Calculated properties

Formula, Space group, System, Method, Theoretical Eg^dir [eV]
hafnium silicate (HfSiO4), "Cmmm, No. 65", "biaxial ε∥ = +1.2%, (100) plane", HSE06@PBE, 3.755